Calculated properties

tetragonal Ni2MnNb [I4/mmm, No. 139] / PET-OMat-S (machine-learned potential) / ΔH_f -0.15 eV atom⁻¹
orthorhombic Ga2Al2CoFe2 [Fmmm, No. 69], 1 + 1 superlattice / OFR2 (remark: doubtful: it includes the strain energy of another functional's geometry) / ΔH_f -0.25 eV atom⁻¹
hexagonal AuBaAs [P63/mmc, No. 194] / optPBE-vdW / ΔH_f -1.00 eV atom⁻¹
hexagonal Ni4BC [P-6m2, No. 187], 1 + 1 superlattice / r2SCAN / ΔH_f 0.10 eV atom⁻¹
Y3ZnN [P4/mmm] / PBEsol / ΔH_f -0.82 eV atom⁻¹
tetragonal Co4Mn2SiGe [P4/mmm, No. 123], 1 + 1 superlattice / mBEEF (remark: doubtful: it includes the strain energy of another functional's geometry) / ΔH_f -0.47 eV atom⁻¹
GeSeS [P21/c], 2 + 2 superlattice / rev-vdW-DF2 / ΔH_f -0.30 eV atom⁻¹
TiCo2CuGa2 [Amm2] / r2SCAN / ΔH_f -0.22 eV atom⁻¹
orthorhombic AuPd3NiFe [Pmma, No. 51], 2 + 2 superlattice / PBEsol / ΔH_f -0.03 eV atom⁻¹
orthorhombic AlPtCoTi [Pmma, No. 51] / MACE-MPA-0 (machine-learned potential) / ΔH_f -0.68 eV atom⁻¹
tetragonal Sn2GaHf [I4/mmm, No. 139] / rSCAN (remark: doubtful: it includes the strain energy of another functional's geometry) / ΔH_f -0.04 eV atom⁻¹
hexagonal WMnP2 [P63/mmc, No. 194] / PBEsol / ΔH_f -0.58 eV atom⁻¹
monoclinic ScCdMgN [P2/c, No. 13], 2 + 2 superlattice / HSE06 / ΔH_f 0.04 eV atom⁻¹
monoclinic Cd3Mg3SeSTe4 [Cm, No. 8], 1 + 1 superlattice / revTPSS (remark: doubtful: it includes the strain energy of another functional's geometry) / ΔH_f -0.74 eV atom⁻¹
orthorhombic Al4Ru6WTi [Pmma, No. 51], 2 + 2 superlattice / PET-MAD-S 1.6 (machine-learned potential) / ΔH_f -0.66 eV atom⁻¹
hexagonal Ni2SrBaS6 [P-6m2, No. 187], 1 + 1 superlattice / HSE06 / ΔH_f -0.98 eV atom⁻¹